Computed values

## bond-switch-generated a-SiO2 of normal density, reaction Si-O + H2 → Si-H + H-O of one molecule with one Si-O bond, once the molecule has reacted with one 1.64 Å bond between the attacked Si (bonded to 4 O) and the leaving O (bonded to 2 Si, bond angle 129°), selected for its low transition state
r²SCAN+rVV10 results
remark: the glass is a bond-switching model
Bader charge on Si at the site of attack: 3.10 e
q_Bader(leaving O): -1.47 e
Bader charge of the molecule-derived attacking H: -0.64 e
net Bader charge on the transferring H: 0.66 e

## hydrogenated amorphous silicon, with 10% H (modelled as H12Si108), reaction Si-H + H2S → Si-SH + H2 of one molecule with one Si-H bond, at one 1.49 Å bond picked for a low transition state, with the attacked Si bonded to 1 H and 3 Si, and the leaving H to 1 Si, with the molecule beside it, before it reacts
r²SCAN+rVV10 results
remark: a learned potential made the glass
Bader charge on Si at the site of attack: 0.67 e
q_Bader(leaving H): -0.62 e
AIM charge on the sulfur atom from the reactant molecule: 0.02 e
net Bader charge on the transferring H: -0.01 e